Simulation summary

Calculations on NaInSi2O6 (space group C2/c) with r²SCAN yield a position of the hole polaron level relative to the valence band edge of 2.39 eV and a hole self-trapping energy of 0.89 eV.
With r2SCAN+rVV10, we obtain for hexagonal InGaO3 (space group P63/mmc) a position of the hole polaron level relative to the valence band edge of 1.50 eV and a hole self-trapping energy of 0.57 eV.
With r²SCAN, we obtain for Mg₂Te₃O₈ (space group #15) a position of the hole polaron level relative to the valence band edge of 2.02 eV and a hole self-trapping energy of 0.723 eV.
Calculations on Sn₂SiO₆ (space group #15) with r²SCAN yield a position of the hole polaron level relative to the valence band edge of 2.16 eV and a hole self-trapping energy of 0.911 eV.
Calculations on Ra₂Sb₂O₇ (space group #2) with r²SCAN yield a position of the hole polaron level relative to the valence band edge of 2.89 eV and a hole self-trapping energy of 0.978 eV.
With r²SCAN, we obtain for HfGeO₄ (space group #88) a position of the hole polaron level relative to the valence band edge of 1.56 eV, a hole self-trapping energy of 0.50 eV and an O-site self-trapped hole (STH) level above the valence band edge of 1.56 eV.
Calculations on SrGaO₄B (space group #62) with r²SCAN yield a position of the hole polaron level relative to the valence band edge of 2.73 eV and a hole self-trapping energy of 1.022 eV.
With r²SCAN, we obtain for Ra₃YB₃O₉ (space group #148) a position of the hole polaron level relative to the valence band edge of 2.05 eV and a hole self-trapping energy of 0.835 eV.
Calculations on O3-NaScO2 (space group R-3m) with r²SCAN yield a position of the hole polaron level relative to the valence band edge of 1.36 eV, a hole self-trapping energy of 0.36 eV and an O-site self-trapped hole (STH) level above the valence band edge of 1.36 eV.
Calculations on RbCOF₃ (space group #14) with r2SCAN+rVV10 yield a position of the hole polaron level relative to the valence band edge of 3.85 eV, a hole self-trapping energy of 1.88 eV and an activation energy for hole hopping of 0.707 eV.
With r²SCAN, we obtain for Ta₂As₄O₁₅ (space group #4) a position of the hole polaron level relative to the valence band edge of 2.85 eV and a hole self-trapping energy of 1.244 eV.
Calculations on SmSF (space group #129) with r²SCAN yield a position of the hole polaron level relative to the valence band edge of 0.58 eV and a hole self-trapping energy of 0.03 eV.